First-principles data

Within r²SCAN, CuNbO3F (space group P-1) is found to have an effective mass of electrons of 16.00 m0.

Within r2SCAN+rVV10, Ca5PoSe4 (space group I4/m) is found to have an effective mass of electrons of 0.40 m0.

Within r²SCAN, LaNpO6Sc (space group P-31c) is found to have an effective mass of electrons of 28.00 m0.

Within r2SCAN+rVV10, RbSbYb (space group P4/nmm) is found to have an effective mass of electrons of 0.65 m0.

Within r²SCAN, AcBrO4Ru (space group C2/m) is found to have an effective mass of electrons of 12.00 m0.

Within r2SCAN+rVV10, AlCdSbSe (space group R3m) is found to have an effective mass of electrons of 0.14 m0.

Within r²SCAN, ClCs3F6 (space group Immm) is found to have an effective mass of electrons of 6.60 m0.

Within r²SCAN, MgMoN2 (space group P63/mmc) is found to have an effective mass of electrons of 0.64 m0.

Within r2SCAN+rVV10, Ca2Cl8PuTl (space group P2/m) is found to have an effective mass of electrons of 31.00 m0.

Within r2SCAN+rVV10, C8H20Br4N2Pb (space group P2_1/c) is found to have an effective mass of electrons of 0.45 m0.

Within r2SCAN+U, NaAc2WO6 (space group R-3) is found to have an effective mass of electrons of 3.30 m0.

glaserite-type K3O8TmV2 was studied in r²SCAN, where its effective mass of electrons equals 1.90 m0.

BaF4Sn (space group R-3m) was studied in r²SCAN, where its effective mass of electrons equals 0.63 m0.

Within r2SCAN+rVV10, Ag3SSe3Ta (space group R3m) is found to have an effective mass of electrons of 0.88 m0.

AlAsO3 (space group R-3) was studied in r2SCAN+rVV10, where its effective mass of electrons equals 1.50 m0.

TmVO3 (space group Pnma) was studied in r2SCAN+U, where its effective mass of electrons equals 5.70 m0.